According to PBEsol, Ag<sub>3</sub>Au<sub>5</sub>Zn<sub>8</sub> [Pm-3m] (remark: doubtful: it includes the strain energy of another functional's geometry) has an enthalpy of mixing ΔH<sub>mix</sub> from the Pm-3m end members AgZn and AuZn of -15.01 meV/atom. At the PBE level, substitutional Sb on the Ge site (Sb<sub>Ge</sub>) (site 3 of 3) in SnSi<sub>5</sub>Ge<sub>6</sub> [P31m] (1 in every 18 substituted) shows an a-axis length of 7.008 angstrom, a lattice parameter c of 6.603 angstrom, an average of the 4 shortest interatomic distances from the doping site of 2.688 angstrom and a relative change in mean atomic volume of 1.624 %. At the PBEsol level, neutral antisite W on the Mo sublattice (W<sub>Mo</sub>) (site 2 of 2) in ordered W<sub>0.5</sub>Mo<sub>0.5</sub>N [Cm] (supercell of 24 atoms) shows an average outward displacement of the defect's nearest neighbors of -0.022 angstrom and a greatest distance moved by any host atom of 0.024 angstrom. According to r2SCAN+D3(BJ)-ATM, the neutral S vacancy (V<sub>S</sub>) in calcium sulfate (CaSO<sub>4</sub>) [Pmn2<sub>1</sub>] (24-atom cell, μ<sub>i</sub> = μ<sub>i</sub>(pure element)) (remark: doubtful: it includes the strain energy of another functional's geometry) has a formation energy E<sub>f</sub> of 14.1 eV.